DFT results

Formula	Symmetry	Method	Result
Cu2BaO4	I41/a, no. 88	r2SCAN	root mean square atomic displacement (Ba, ∥ c, 298 K) 0.089 Å; 298 K rms displacement ⟨u_⊥c²⟩^(1/2) of barium atoms 0.092 Å; root mean square atomic displacement (Cu, ∥ c, 298 K) 0.064 Å; 298 K rms displacement ⟨u_⊥c²⟩^(1/2) of copper atoms 0.081 Å; root mean square atomic displacement (O, ∥ c, 298 K) 0.082 Å; 298 K rms displacement ⟨u_⊥c²⟩^(1/2) of oxygen atoms 0.103 Å
Ga9Tl3O2S13	P-6, no. 174	r2SCAN	root mean square atomic displacement (Tl, ∥ c, 298 K) 0.205 Å; 298 K rms displacement ⟨u_⊥c²⟩^(1/2) of thallium atoms 0.264 Å; root mean square atomic displacement (Ga, ∥ c, 298 K) 0.101 Å; 298 K rms displacement ⟨u_⊥c²⟩^(1/2) of gallium atoms 0.104 Å; root mean square atomic displacement (O, ∥ c, 298 K) 0.132 Å; 298 K rms displacement ⟨u_⊥c²⟩^(1/2) of oxygen atoms 0.097 Å
La4K5Si4O16F	I-4, no. 82	r2SCAN	root mean square atomic displacement (K, ∥ c, 298 K) 0.106 Å; 298 K rms displacement ⟨u_⊥c²⟩^(1/2) of potassium atoms 0.102 Å; root mean square atomic displacement (La, ∥ c, 298 K) 0.082 Å; 298 K rms displacement ⟨u_⊥c²⟩^(1/2) of lanthanum atoms 0.072 Å; root mean square atomic displacement (Si, ∥ c, 298 K) 0.067 Å; 298 K rms displacement ⟨u_⊥c²⟩^(1/2) of silicon atoms 0.073 Å
MnSrBaS3	Pnma, no. 62	r²SCAN+rVV10	r.m.s. amplitude of vibration of barium parallel to the a axis at 298 K 0.097 Å; rms displacement of Ba along the b axis at 298 K 0.085 Å; root mean square atomic displacement (Ba, ∥ c, 298 K) 0.102 Å; r.m.s. amplitude of vibration of strontium parallel to the a axis at 298 K 0.128 Å; rms displacement of Sr along the b axis at 298 K 0.099 Å; root mean square atomic displacement (Sr, ∥ c, 298 K) 0.095 Å
AgKO	I4/mmm, no. 139	r2SCAN	root mean square atomic displacement (K, ∥ c, 298 K) 0.126 Å; 298 K rms displacement ⟨u_⊥c²⟩^(1/2) of potassium atoms 0.134 Å; root mean square atomic displacement (Ag, ∥ c, 298 K) 0.137 Å; 298 K rms displacement ⟨u_⊥c²⟩^(1/2) of silver atoms 0.119 Å; root mean square atomic displacement (O, ∥ c, 298 K) 0.140 Å; 298 K rms displacement ⟨u_⊥c²⟩^(1/2) of oxygen atoms 0.117 Å
AlCu2YSr2O7	Ima2, no. 46	r2SCAN	r.m.s. amplitude of vibration of strontium parallel to the a axis at 298 K 0.077 Å; rms displacement of Sr along the b axis at 298 K 0.091 Å; root mean square atomic displacement (Sr, ∥ c, 298 K) 0.092 Å; r.m.s. amplitude of vibration of yttrium parallel to the a axis at 298 K 0.071 Å; rms displacement of Y along the b axis at 298 K 0.069 Å; root mean square atomic displacement (Y, ∥ c, 298 K) 0.067 Å
PtCuLa4Ba2O10	Cmmm, no. 65	r2SCAN	r.m.s. amplitude of vibration of oxygen parallel to the a axis at 298 K 0.103 Å; rms displacement of O along the b axis at 298 K 0.101 Å; root mean square atomic displacement (O, ∥ c, 298 K) 0.093 Å
Ru2TiSr6O12	C2/m, no. 12	r2SCAN	r.m.s. amplitude of vibration of ruthenium parallel to the a axis at 298 K 0.049 Å; rms displacement of Ru along the b axis at 298 K 0.049 Å; root mean square atomic displacement (Ru, ∥ c, 298 K) 0.056 Å; r.m.s. amplitude of vibration of oxygen parallel to the a axis at 298 K 0.090 Å; rms displacement of O along the b axis at 298 K 0.089 Å; root mean square atomic displacement (O, ∥ c, 298 K) 0.085 Å